First-principles data

Within r2SCAN, an In atom (with a share of the trapped electrons; neighbours O at 2.16, 2.20, 2.24, 2.25 and 2.30 Å; nearest metal Ga at 2.95 Å; 3.12 Å from the defect) at an O vacancy holding one H (charge -1; as H on metal; the missing O was bonded to 1 In and 2 Ga; nearest metals Ga at 1.9 Å, Ga at 2.0 Å, In at 2.2 Å, In at 3.1 Å and Ga at 3.2 Å) in amorphous In-Ga-O with In:Ga = 1:1 (remark: such values missed their lab check, which had only other elements; a learned potential made the glass; it may ionize in a larger cell; metals trap two of the electrons, and in HSE06 such forms are almost never as stable as charge +1) is found to have a nuclear quadrupole interaction constant C_Q(¹¹⁵In) of -163 MHz and an electric field gradient asymmetry parameter of 0.47.
CH<sub>2</sub>F<sub>2</sub>/NiAl(110), clean surface (not dissociated, surface concentration 1.08E14 cm-2) was studied in rev-vdW-DF2 (remark: the same calculation in r2SCAN+rVV10 missed its lab check), where its E<sub>slab</sub>+ads − E<sub>slab</sub> − E<sub>ads</sub>,free equals -0.20 eV.
the reaction TaCl<sub>2</sub>Br(g) + e⁻ → TaCl<sub>2</sub>⁻(g) + Br(g) was studied in CCSD(T)//ωB97X-D3(BJ) (remark: not checked against measurements; a ground state's spin is unsure), where its thermochemical reaction threshold ΔE(0 K) equals 2.37 eV.
A Zn atom (bonded to 4 O; 2.56 Å from the defect) at interstitial H (charge +1; as a hydroxyl; nearest metals Ga at 2.4 Å, Zn at 2.5 Å, Zn at 2.6 Å, Zn at 3.1 Å and Ga at 3.2 Å) in amorphous In-Ga-Zn-O (In:Ga:Zn = 5:1:3) was studied in LAK on r2SCAN geometries (remark: such values missed their lab check; a learned potential made the glass; includes a lasting rearrangement of the glass), where its ⁶⁷Zn C_Q equals 19.8 MHz.
Hf(OEt)4 adsorbed on β-Si3N4(0001) with 6.0 F and 6.0 NH per nm² (not dissociated, surface concentration 0.67E14 cm-2) was studied in HSE06-D3//r2SCAN+rVV10 (remark: not checked against measurements; counts from the monomer, though the vapour can be largely dimers), where its E<sub>slab</sub>+ads − E<sub>slab</sub> − E<sub>ads</sub>,free equals -1.06 eV.
Within r2SCAN, iron on the gallium site in monoclinic gallium oxide (oct. Ga site, charge state 0, 2S = 5) is found to have a minimum principal value of the onsite force-constant tensor Φ<sub>ii</sub> of the iron atom of 12.7 eV/Å², an intermediate principal value of the onsite force-constant tensor Φ<sub>ii</sub> of the iron atom of 17.3 eV/Å² and an on-site force constant of Fe along the stiffest direction of 18.7 eV/Å².
Within rev-vdW-DF2, the reaction Rh(cod)(Cp)* + O* → Rh(cyclo[CCH2CH2CHCHCH2CH2CH])(Cp)* + OH* on Rh(211) (cod: 1,5-cyclooctadiene) is found to have a stretched C-H bond length in the TS geometry (bond breaking) of 1.30 Å, a hydrogen-oxygen distance in the activated complex (bond being formed) of 1.34 Å, an imaginary frequency of the transition state (magnitude, rigid slab) of 1245 cm⁻¹, a net adsorbate charge at the transition state from Bader analysis of -0.83 e and a zero-point energy correction to the forward activation energy of -0.19 eV.
Tantalum on the titanium site in anatase titanium dioxide was studied in r2SCAN, where its tantalum Bader net charge at a total defect charge of +1 equals 3.06 e.
Within r2SCAN+rVV10, a Cl atom (in Cl3Si; bonded to Si, and to Zn of the surface) of reacted SiCl4 (split into Cl3Si (on O and Zn) and Cl (on Ga)) on InGaZnO<sub>4</sub> (amorphous, bare surface) (adsorbed at a surface density of 0.86 × 10¹⁴ per cm²) (remark: one small patch, and a learned potential made the glass; other products may be lower) is found to have an interatomic distance between bonded Cl and Si atoms of 2.15 Å, a length of the Cl-Zn bond to the substrate of 2.44 Å and a height h above the top non-H atom of the adsorbate-free slab of 0.6 Å.
gaseous BCl(OH)2 was studied in PBE0-D3(BJ), where its electric dipole moment equals 1.00 D, its E(HOMO) equals -9.30 eV, its computed E<sub>gap</sub> (HOMO-LUMO) equals 8.86 eV, its ZPE correction to the electronic energy equals 93.7 kJ/mol, its standard entropy S° at 298 K equals 282 J/(mol K) and its ω of the strongest IR band (harmonic) equals 1267 cm⁻¹.
Within PBE0-D3(BJ)/SMD//B3LYP-D4, the SiH<sub>2</sub>(OH)-Si(SiH<sub>3</sub>)<sub>2</sub>GeH<sub>3</sub>/HF<sub>2</sub>⁻ etch reaction (SiGe cluster model, Si-Si bond breaking, aqueous) (associative pathway, 3 additional explicit waters, etchant concentration 1 mol/L) (remark: this method missed its lab check) is found to have a G(TS4) − G(separated reactants) for H transfer at 25 °C of 35.9 kJ/mol and a Gibbs energy ΔG of the post-reactive complex relative to the reactants at infinite separation (25 °C) of -62.8 kJ/mol.
Within HSE06, cobalt on the beryllium site in wurtzite beryllium oxide (remark: this method missed its lab check) is found to have a highest stable charge state of 1 e and a lower end of the stable charge-state range of -3 e.
1,3-diisopropylimidazol-2-ylidene adsorbed on amorphous SiO<sub>2</sub> surface bearing 4.1 OH groups per nm² (lateral cell area 1.45 nm², under 10 Pa of gas) was studied in transition-state theory on optB88-vdW//r2SCAN+rVV10 (remark: not checked against measurements; one patch of a glass that a learned potential made; the slab has a lower form), where its log10(equilibrium coverage) of the molecularly adsorbed species at 250 °C, as a fraction of sites and with reactions neglected equals 0.0.
wurtzite ZnO, 180° domain wall, (11-20) wall plane (armchair IDB, +2% biaxial strain in the c-plane) was studied in r2SCAN+rVV10 (remark: this method missed its lab check), where its domain-wall expansion (wall-normal) equals 6 pm.
Within r2SCAN, Rh on Al's site in CuAl2 (space group I4/mcm) (remark: not checked against measurements) is found to have a Rh impurity formation energy, referenced to bulk Rh and bulk Al of -0.74 eV.
Within RPBE ΔSCF on r2SCAN+rVV10 geometries, a surface Ru atom (bonded to 9 Ru, and to Cl and Mo of the adsorbate; level with the adsorbate-free surface's top heavy atom; one of 2 alike) beside the adsorbed product of the step MoCl4* → MoCl3* + Cl* (earlier: MoCl5 dissociates at its bond to Cl) on bare Ru(0001) slab (adsorbed at a surface density of 0.99 × 10¹⁴ per cm²) (remark: its lab check passed, but had no case like this; the product may have lower forms) is found to have a BE(Ru 3d5/2) relative to the Fermi edge with single-line experimental calibration of 279.62 eV and an E<sub>B</sub>(Ru 3d5/2) − E<sub>B</sub>(substrate Ru 3d5/2) of -0.38 eV.